Simulation summary

[rev-vdW-DF2] alpha-cristobalite SiO2 (101) surface carrying 4.9 × 10¹⁴ single silanols/cm², band of the rock of CH3 bonded to C (mixed with the skeletal bend at CH bonded to two C and O; the 5th highest in wavenumber of 5 such; 2 modes per cell) at the reacting site after the step O-H* + Hf(OiPr)4 → O-Hf(OiPr)3* + iPrOH, 1.6 nm² surface cell (remark: such values missed their lab check in r2SCAN+rVV10; the product may have lower forms; less sure, as it couples to atoms that were held): harmonic freq. (intensity-weighted avg.) = 402 cm^-1
[DFT (PBEsol)] (0001) surface of β-Si3N4 bearing 6.0 NH2 and 6.0 NH per square nanometer, band of the symmetric C-H stretch of CH3 bonded to O (2 modes per cell) at the reacting site after the step N-H* + Si(nPr)(OMe)3 → N-Si(nPr)(OMe)2* + MeOH, 1.5 nm² surface cell (remark: such values missed their lab check in r2SCAN+rVV10; the product may have lower forms): harmonic freq. (intensity-weighted avg.) = 2907 cm^-1
[r2SCAN meta-GGA] wurtzite gallium(III) nitride (P63mc, No. 186), B_Ga–V_Ga complex, charge -1, C1 symmetry, local vibrational mode: the 3rd highest of 6 found about its light atoms, in a phonon gap (remark: its lab check passed, but had no case like this): harmonic wavenumber ν̃ = 484 cm^-1, mode wavenumber in the harmonic approximation (defect B as B-10 rather than B-11) = 487 cm^-1
[r2SCAN+rVV10] H-covered Si(110), band of the bend of GeH bonded to three Si (4 modes per cell) at the reacting site before the step H* + H* → H2(g) (at two top atoms that face each other across a trough (Ge-H and Ge-H)), 1.3 nm² cell: harmonic freq. (intensity-weighted avg.) = 578 cm^-1, harmonic band position after H → D exchange = 413 cm^-1
[r2SCAN+rVV10] hydroxylated (001)-oriented monoclinic HfO2 surface with 7.6 × 10¹⁴ bridging OH/cm², loss peak (mostly the O-H stretch of OH bonded to two Hf) in the infrared difference spectrum (after less before, reacting groups only, field normal to the surface, 20 cm-1 line width) of the step O-H* + O-HfCl3* → (O)2HfCl2* + HCl (earlier: HfCl4 binds at O-H and loses Cl as HCl; one surface proton had also moved), 1.1 nm² surface cell (remark: such values missed their lab check in r2SCAN+rVV10; the product may have lower forms): band position (harmonic approximation) = 3823 cm^-1